{"compound": "Sc2SiS", "space_group": "R-3m", "system": "300 K", "method": "r2SCAN meta-GGA", "cutoff frequency for 50% of the phonon heat transport in 100 nm grains [cm-1]": 144, "cutoff frequency for 90% of the phonon heat transport in 100 nm grains [cm-1]": 222}
{"compound": "SrTb2O4", "space_group": "Pnma", "system": "300 K", "method": "r2SCAN meta-GGA", "cutoff frequency for 50% of the phonon heat transport in 100 nm grains [cm-1]": 80, "cutoff frequency for 90% of the phonon heat transport in 100 nm grains [cm-1]": 163}
{"compound": "copper cobaltite", "space_group": "Imma", "system": "600 K", "method": "r2SCAN+U", "cutoff frequency for 50% of the phonon heat transport in 100 nm grains [cm-1]": 112, "cutoff frequency for 90% of the phonon heat transport in 100 nm grains [cm-1]": 280}
{"compound": "D022 titanium trialuminide", "space_group": "I4/mmm", "system": "600 K", "method": "r2SCAN meta-GGA", "cutoff frequency for 50% of the phonon heat transport in 100 nm grains [cm-1]": 215, "cutoff frequency for 90% of the phonon heat transport in 100 nm grains [cm-1]": 301}